First-principles data

Compound; Symmetry; System; Method; Remark; Result
alpha-quartz silica; P3₂21; vacancy-fluorine pair (Vac_Si–F_O), charge -1, atom: O with 1 O at 1.48 Å and 1 Si at 1.69 Å, 1.2 Å from the defect; DFT (r2SCAN); -; net Bader charge on O in the ground state -0.76 e
hydroxyl-covered monoclinic HfO₂(1̄11) with OH densities of 2.3 nm⁻² (terminal) and 2.3 nm⁻² (bridging); -; "surface O atom (bonded to Hf, and to Hf of the adsorbate; level with the adsorbate-free surface's top heavy atom) beside the adsorbed product of the step (O)2Hf(NEtMe)2* + H2O → (O)2Hf(NEtMe)(OH)* + HNEtMe (earlier: Hf(NEtMe)4 binds at O-H and loses NEtMe as HNEtMe, then the grafted group loses NEtMe as HNEtMe to another O-H), areal coverage of 0.76 per square nanometer"; r2SCAN on r2SCAN+rVV10 geometries; the product may have lower forms; "O Bader charge (ground state) -1.22 e; q_Bader(O) with the core hole (hole charge included) -0.73 e"